Computed values

Compound; Symmetry; Case; Method; Remark; Result; experimental value
MoWP₂Br₂; -; 2D sheet; r2SCAN; doubtful: it includes the strain energy of another functional's geometry; ΔE_mix vs. isostructural 2D MoPBr and 2D WPBr -4.074 meV/atom; -
MgZnSnO₄; No. 74; -; MACE-MPA-0 (machine-learned potential); -; V/N 11.8 Å³ per atom; -
TaNb₂C₃; No. 164; -; r2SCAN; -; average DOS within approximately ±0.4 eV of the Fermi level 0.329 states/eV per atom; -
ordered Sn₀.₄Si₀.₆C; No. 156; -; AM05; doubtful: it includes the strain energy of another functional's geometry; formation energy from the elements 0.34 eV per atom; -
Si; -; (111) slab, H-capped slab of thickness 18.9 Å; PBE; -; EA 3.87 eV; -
ordered Ta₀.₇₅Nb₀.₂₅N; No. 35; neutral niobium antisite on the tantalum site (Nb_{Ta}) (site 1 of 2), 32 atoms per supercell, pure elements as reference; SevenNet-l3i5+D3(BJ) (machine-learned potential); -; formation energy 0.15 eV; -
AgSe₃; No. 229; -; r2SCAN; doubtful: it includes the strain energy of another functional's geometry; formation energy from the elements 0.04 eV per atom; -
ferroelectric LiNbO₃; -; -; AM05; -; calculated VBM–CBM gap 3.48 eV; optical gap 3.79 eV
alpha-quartz GeO₂; No. 152; (0001) slab, 7.7 Å thick film; HSEsol; -; calculated VBM–CBM gap 4.19 eV; bulk GeO2 (hexagonal, quartz type, P3121): band gap 6.6 eV
MgZn₂O₃; No. 186; neutral zinc-site vacancy (V_{Zn}) (site 1 of 2), supercell of 48 atoms; PBEsol; doubtful: the moment doesn't fit the electron count, so bands are partly filled on this k-mesh; "total magnetization of the cell 1.631 μB; largest local spin magnetic moment μ_spin 0.330 μB"; -
marcasite-type CuSe₂; -; (010) slab, 12.5 Å thick film; PBE; -; work function 5.10 eV; -
Ga₅AlP₅N; No. 8; -; PBEsol+D3; doubtful: it includes the strain energy of another functional's geometry; energy of mixing ΔE_mix (reference states: Ga₅AlN₆ and Ga₅AlP₆, both in space group Cm) 79.95 meV/atom; -
IrMoO₅; No. 38; -; PBEsol; -; "lattice constant a 3.748 Å; lattice constant b 3.900 Å; cell length c 12.32 Å; ρ_calc 6.792 g/cm³; mean NN distance 1.880 Å; smallest interatomic separation 1.776 Å"; -
In₂ScGa₂AlN₆; No. 8; -; PBE; -; energy of mixing ΔE_mix (reference states: In₂Ga₃AlN₆ and In₂Sc₃AlN₆, both in space group Cm) 18.41 meV/atom; -
InGaN2; Pmc21; (010) surface, 17.7 Å film; PBE; -; ionization potential (IP) 5.10 eV; -
Ti₂TaNi₂PdGe₃; No. 38; -; LDA; -; average DOS within approximately ±0.4 eV of the Fermi level 0.641 states/eV per atom; -